harmonic transition-state theory on rev-vdW-DF2 gives the reaction Si3H8* → SiH3SiH2SiH2* + H* on Si-terminated MnP-type RhSi(011) (axes b < a < c) precovered with 12.6 Si per nm² (cell cross-section 1.58 nm^2) (remark: this method missed its lab check on clean surfaces' barriers; the search may have missed a lower arrangement of the layer) a log₁₀ of the forward rate constant k_f (s⁻¹) at 200 °C of 9.0, a log₁₀ of the forward rate constant k_f (s⁻¹) at 300 °C of 9.4, a log₁₀ of the forward rate constant k_f (s⁻¹) at 400 °C of 9.8, a log10 of the reverse rate coefficient in s⁻¹ per surface site at 300 °C, for unit coverages of the reacting species of 3.6 and a log10 of the reactive uptake coefficient per gas-surface collision at T = 300 °C of -2.2.
r2SCAN ΔSCF predicts that a Zn atom (with a share of the trapped electrons; neighbours O at 2.00, 2.04 and 2.07 Å; nearest metal Zn at 2.82 Å; 1.68 Å from the defect) at an O vacancy (charge 0; the missing O was bonded to 4 Zn; nearest metals Zn at 1.7 Å, Zn at 1.8 Å, Zn at 1.9 Å, Zn at 2.1 Å and Zn at 3.2 Å) in amorphous In-Zn-O with In:Zn = 1:5 (remark: not checked against measurements; a learned potential made the glass; it may ionize in a larger cell) has a Zn 2p binding energy relative to the average for zinc in the defect-free film of 0.15 eV.
r2SCAN+rVV10 gives ferroelectric orthorhombic (Pca2_1) Hf0.5Zr0.5O2 with 1.56% uncompensated oxygen vacancies (per O site) (ε = -2% (biaxial), (111) film, Hf16Zr16O63 SQS supercell, uniform P reversal, oxygen moving across the cation planes via a Pbcm structure) a mean anion–cation relative displacement of 0.653 Å and an average effective charge carried by an anion during switching of -2.03 e.
r2SCAN+rVV10 predicts that the etch reaction MgCl2(s) + 2 SMe2(g) → MgCl2(SMe2)2(g) of bulk MgCl2 (R-3m) has an overall reaction energy per removed atom of 0.71 eV.
RPBE//rev-vdW-DF2 gives the reaction Al(CH3CH(CH2)CH3)2* + CuI* → Al(CH3CH(CH2)CH3)2I* + Cu* on Al/Cu-terminated θ-CuAl2(101) (remark: only an estimate, as no saddle converged) an activation barrier with respect to the separately adsorbed reactants of 0.40 eV.
r2SCAN+rVV10 gives the polar Pca2₁ phase of HfO2 with 6.25 cat.% Al and 6.25 cat.% Nb (uniform switching with polar-spacer interchange, (001) film, ε_biax = -2%, one quasirandom Hf28Al2Nb2O64 cell) (remark: this method missed its lab check; real films switch at far lower fields) an intrinsic coercive field for forward switching, from the steepest slope of the energy path of 17.8 MV/cm and an E_c,int from the path's maximum slope, backward direction of 16.6 MV/cm.
HISS predicts that a vacant O site near the interface of orthorhombic-phase HfO2(100) on amorphous Al2O3 (1.0 Å from interface 2 in a-Al2O3, coordinated by 2 Al and 1 Hf) (remark: one site in one model; the same calculation in HSE06 missed its lab check) has an ε(+1/0) − E_VBM (orthorhombic HfO2) of 4.54 eV.
PW6B95-D3(BJ)//ωB97X-D3(BJ) gives the gas-phase protolysis AlH(CH3)2 + CH3C(O)OH → AlH(CH3C(O)O)(CH3) + CH4 a Δ_rH(298 K) of -223.9 kJ mol⁻¹.
r2SCAN+rVV10//rev-vdW-DF2 gives Ni(CO)3* on Al/Ni-terminated NiAl(110) precovered with 12.8 Al*/nm² (cell cross-section 0.94 nm^2) (remark: the same calculation in rev-vdW-DF2 missed its lab check on clean surfaces; the surface itself rearranges) a reaction energy to form it from solid nickel and gaseous CH4, H2O and H2 of 5.89 eV and a change in adsorption energy relative to the clean surface (positive = weaker binding) of 0.74 eV.
r2SCAN+rVV10 gives the etch step (*Si)2(*SiH)Si• + CF4(g) → (*Si)2(*SiH)SiF + CF3(g) (the dangling bond taking F from CF4) on Si(100)-(2×1), with one H on each dimer atom (1.18 nm² cell) (remark: its k-points omit Γ, so the gap may be too wide) a vacuum-aligned HOMO level of the starting slab of -5.10 eV, a lowest unoccupied level of the slab relative to the vacuum level before reaction of -3.97 eV and a highest occupied eigenvalue of the reacted slab, referenced to the vacuum level, with no gas-phase products present of -5.44 eV.
PBEsol ΔSCF on r2SCAN+rVV10 geometries gives a surface Zr atom (bonded to 6 O, and to N of the adsorbate; 1.4 Å below the adsorbate-free surface's top heavy atom) beside intact adsorbed NF3 on bare monoclinic ZrO2(-111) (coverage 0.75 per nm²) (remark: its lab check passed, but had no case like this; at best metastable, as a reacted form is lower; less sure for a transition metal in a compound) a Zr 3d5/2 core-level shift with respect to the substrate line of 0.03 eV.
RPBE predicts that a dangling-bond center As2O≡In• near the interface between HfO2 and an In-terminated InAs(001) substrate (0.3 Å into the InAs from interface 1, the upper cation-terminated (001) face of InAs against HfO2, total charge 0, reaction: In• + NH3 → In-NH2 + H) (remark: one path at one site in one model; the released atom ends up bonded, not free; not checked against measurements) has an E_a,rev of 0.80 eV.